Computed values

Formula, Case, Method, Remark, Result
amorphous WO₃ with 4.1 × 10¹⁴ OH/cm² (model of W native oxide), "reaction O-H* + Ru(chd)(CO)3 → O-Ru(CO)3(chd·H)* (Ru(chd)(CO)3 = tricarbonyl(1,3-cyclohexadiene)ruthenium), 1.46 nm² supercell, gas pressure 10 Pa", transition-state theory on r²SCAN+rVV10, "this method missed its lab check on sticking probabilities; a higher saddle may lie on the way; one patch of a glass that a learned potential made; the product can fall back, so it assumes a further step that takes 1 s", "log10 of the site-normalized net reaction rate in s⁻¹ at 150 °C, with competing channels neglected -6.2; log10 of the site-normalized net reaction rate in s⁻¹ at 250 °C, with competing channels neglected -7.8; log10 of the site-normalized net reaction rate in s⁻¹ at 350 °C, with competing channels neglected -9.0; log10 of the site-normalized net reaction rate in s⁻¹ at 450 °C, with competing channels neglected -9.8"
bare Ru(0001), "reaction Co(CO)3(NO) → Co(CO)3* + NO* at a full inhibitor layer of (dimethylamino)trimethylsilane (bound by SiMe3(NMe2) → SiC5H14N* + ½ H2; 1.9 per nm²), 1.57 nm² cell, gas at 10 Pa", transition-state theory on rev-vdW-DF2//r²SCAN+rVV10, "not checked against measurements; from a constrained structure, not a true saddle; the inhibitors move aside, over an unknown barrier; the rate leaves out the wait in a deeper state, so may be far too fast; the top may be a constrained point on the way into the layer; with estimated vibrations", "log10 of the site-normalized net reaction rate in s⁻¹ at 150 °C, with competing channels neglected -8.9; log10 of the site-normalized net reaction rate in s⁻¹ at 250 °C, with competing channels neglected -7.4; log10 of the site-normalized net reaction rate in s⁻¹ at 350 °C, with competing channels neglected -6.3"
Cu₂O(100) with 5.6 bridging OH/nm² (model of native copper oxide), "reaction O-H* + Ru(EtCp)(dmpd) → O-Ru(dmpd)* + EtCpH (Ru(EtCp)(dmpd) = (2,4-dimethylpentadienyl)(ethylcyclopentadienyl)ruthenium), 1.43 nm² supercell, gas pressure 10 Pa", transition-state theory on r²SCAN+rVV10, this method missed its lab check on sticking probabilities; a higher saddle may lie on the way; an upper limit; crowded by its periodic images, "log10 of the site-normalized net reaction rate in s⁻¹ at 150 °C, with competing channels neglected -8.7; log10 of the site-normalized net reaction rate in s⁻¹ at 250 °C, with competing channels neglected -7.3; log10 of the site-normalized net reaction rate in s⁻¹ at 350 °C, with competing channels neglected -6.4; log10 of the site-normalized net reaction rate in s⁻¹ at 450 °C, with competing channels neglected -5.7"
OH-terminated amorphous HfO₂ (6.7 OH nm⁻²), "reaction O-[C6H12BO2]* + Hf(NMe2)4 → O-Hf(NMe2)3* + [C6H12BO2]NMe2 (Hf(NMe2)4 = tetrakis(dimethylamido)hafnium) at a full inhibitor layer of pinacolborane (bound by HBpin + H* → BC6H12O2* + H2; 3.3 per nm²), less one molecule per cell,, 1.19 nm² supercell, gas pressure 10 Pa", transition-state theory on rev-vdW-DF2//r²SCAN+rVV10, "not checked against measurements; from a constrained structure, not a true saddle; one patch of a glass that a learned potential made; the true top may be higher; with estimated vibrations", "log10 of the site-normalized net reaction rate in s⁻¹ at 150 °C, with competing channels neglected -20.3; log10 of the site-normalized net reaction rate in s⁻¹ at 250 °C, with competing channels neglected -17.9; log10 of the site-normalized net reaction rate in s⁻¹ at 350 °C, with competing channels neglected -16.3"